Computed values

cubic magnesium metasilicate perovskite | DFT-r2SCAN | net moment: 0.0 μB per atom
CaY2O4 (Cmc21) | DFT-r2SCAN | net moment: 0.0 μB per atom